{"formula": "Zr10Ga6N", "sg": "P-31m, #162", "xc": "BEEF-vdW", "density of states within about 0.4 eV of the Fermi energy [states/eV per atom]": 0.843}
{"formula": "Hf4ZrS10", "sg": "C2/m", "case": "sheet, 1 layer", "xc": "HSE06+D3", "computed energy gap [eV]": 2.05}
{"formula": "Sc4RhPd2Au", "sg": "R-3m, #166", "xc": "DFT (PBEsol)", "bulk modulus [GPa]": 127}
{"formula": "ordered Cd0.25Zn0.75O", "sg": "Pm, #6", "case": "neutral Zn vacancy (V_Zn) (site 2 of 6), 32-atom simulation cell", "xc": "SOGGA", "remark": "doubtful: the moment doesn't fit the electron count, so bands are partly filled on this k-mesh", "net spin magnetization integrated over the cell [μ_B]": 1.633, "maximum atom-resolved spin moment [μ_B]": 0.304}
{"formula": "V5Ru6Zn", "sg": "Cmmm", "case": "(010) surface, 12.6 Å film", "xc": "HSE06 hybrid DFT", "remark": "doubtful: it includes the strain energy of another functional's geometry", "E_surf [J/m2]": 2.90}
{"formula": "Hf4NbC4", "sg": "I4/m, #87", "case": "neutral C vacancy (V_C), 36-atom cell, chemical potentials of the pure elements", "xc": "r2SCAN meta-GGA", "defect formation enthalpy ΔHf [eV]": 2.22}
{"formula": "TaRuFeAl", "sg": "F-43m, #216", "case": "(110) surface plane, 12.7 Å thick film", "xc": "r2SCAN meta-GGA", "remark": "doubtful: the cells may be in different spin or electronic states, so their differences needn't come from the stated change", "work function φ [eV]": 4.62}
{"formula": "Sc3In5", "sg": "Cmmm, #65", "case": "Al on the In site (Al_In) (site 3 of 3), substituted fraction x = 1/20", "xc": "r²SCAN+SOC", "remark": "doubtful: it includes the strain energy of another functional's geometry", "energy of substitution [eV]": 0.22}
{"formula": "Cs2ZnSnTe4", "sg": "I-42m, #121", "case": "(100) surface plane, 13.5 Å thick film", "xc": "DFT (PBEsol)", "ionisation energy [eV]": 5.08}
{"formula": "ordered Ba0.5Ca0.5As", "sg": "P-6m2, #187", "case": "(11-20) surface plane, 14.2 Å thick film", "xc": "DFT (PBEsol)", "E_surf [J/m2]": 0.78}
{"formula": "NbTi2C3", "sg": "P-3m1, #164", "case": "(10-10) surface plane, 5.3 Å thick film", "xc": "r²SCAN+SOC", "E_surf [J/m2]": 3.80}
{"formula": "HgZnSeTe", "sg": "Pmn21", "case": "(100) surface, 8.5 Å film", "xc": "optPBE-vdW", "ionisation energy [eV]": 5.41}